Formula & Symmetry & Case & Method & Remark & Substitution energy E_sub [eV] \\
\hline
1T-titanium disulphide & - & Pt replacing Ti, 1 out of 9 & r²SCAN & doubtful: it includes the strain energy of another functional's geometry & 3.7 \\
monoclinic Sn₂Ge₃ & C2, #5 & Mn replacing Sn (next to 2 Ge and 2 Sn), 1 out of 12 & PET-OMat-S (machine-learned potential) & - & 1.5 \\